| Compound | Symmetry | System | Method | Remark | Result |
|---|---|---|---|---|---|
| ZnMnTi₂O₆ | R3 | absolute temperature 300 K | r²SCAN+U | - | percentage ratio of third-order to harmonic forces under classical thermal sampling 15; four-phonon percentage of the total scattering rate of heat-carrying phonons 14; tunnelling contribution as a percentage of thermal conductivity 10 |
| La₃Rh₂In₃ | C2/m | - | r2SCAN | - | median phonon energy weighted by contribution to the resistivity at 77 K 8.7 meV |
| CaMg₂Se₃ | Immm | absolute temperature 300 K | r2SCAN | - | phonon frequency below which 50% of the heat is carried 62 1/cm; phonon frequency below which 90% of the heat is carried 154 1/cm |
| TlNdSe2 | R-3m | holes | r²SCAN + SOC | - | thermopower S with 1e+18 carriers/cm³ at 600 K 426 μV/K; thermopower S with 1e+19 carriers/cm³ at 600 K 235 μV/K; thermopower S with 1e+20 carriers/cm³ at 600 K 88 μV/K |
| Rb₃I₂Cl | P-3m1 | - | r²SCAN+rVV10 | - | cv at 298 K 0.271 kJ/(kg K) |
| AsSe2 | C2/m | - | HSE06 + SOC | - | intrinsic σ/τ along the most conductive axis at 600 K 0.00087 ×10¹⁸ per Ω m s; intrinsic σ/τ along the most conductive axis at 900 K 0.046 ×10¹⁸ per Ω m s; second-highest principal conductivity over scattering time at 600 K without doping 0.00053 ×10¹⁸ per Ω m s; second-highest principal conductivity over scattering time at 900 K without doping 0.029 ×10¹⁸ per Ω m s; undoped electrical conductivity over relaxation time along the third principal axis at 600 K 8.6e-05 ×10¹⁸ per Ω m s; undoped electrical conductivity over relaxation time along the third principal axis at 900 K 0.0049 ×10¹⁸ per Ω m s |
| Ba₂InBiO | P2₁/m | - | r²SCAN+rVV10 | - | vib. free energy (50 K) 22 meV atom⁻¹; vib. free energy (100 K) 15 meV atom⁻¹; vib. free energy (200 K) -14 meV atom⁻¹; vib. free energy (298 K) -54 meV atom⁻¹; vib. free energy (600 K) -221 meV atom⁻¹; vib. free energy (1000 K) -501 meV atom⁻¹ |
| Bi2TeO6 | P21/c | - | r2SCAN | - | root-mean-square displacement of oxygen atoms along a at 298 K 0.107 angstrom; rms displacement of O along the b axis at 298 K 0.118 angstrom; root-mean-square displacement of oxygen along the c axis at 298 K 0.116 angstrom |
| β-cadmium oxalate | - | - | r2SCAN | - | root-mean-square displacement of cadmium atoms along a at 298 K 0.116 angstrom; rms displacement of Cd along the b axis at 298 K 0.111 angstrom; root-mean-square displacement of cadmium along the c axis at 298 K 0.114 angstrom; root-mean-square displacement of carbon atoms along a at 298 K 0.094 angstrom; rms displacement of C along the b axis at 298 K 0.101 angstrom; root-mean-square displacement of carbon along the c axis at 298 K 0.102 angstrom |
| BaSnTeO6 | P-31c | at 600 K | r2SCAN | - | lattice contribution to the thermal conductivity along a within one grain of size 100 nm 3.3 W m⁻¹ K⁻¹; lattice thermal conductivity κL of an individual 100 nm crystallite along the b axis 3.3 W m⁻¹ K⁻¹; grain-interior phonon thermal conductivity parallel to c at 100 nm grain size 1.5 W m⁻¹ K⁻¹ |
| α-Zn3(PO4)2 | C2/c | electrons | r²SCAN + SOC | - | thermopower S with 1e+18 carriers/cm³ at 900 K -535 μV/K; thermopower S with 1e+19 carriers/cm³ at 900 K -339 μV/K; thermopower S with 1e+20 carriers/cm³ at 900 K -156 μV/K |
| Ag3AsSe4 | I-42m | - | r²SCAN+rVV10 | has imaginary modes; without LO-TO splitting | highest-frequency Γ mode without LO–TO splitting 257 1/cm |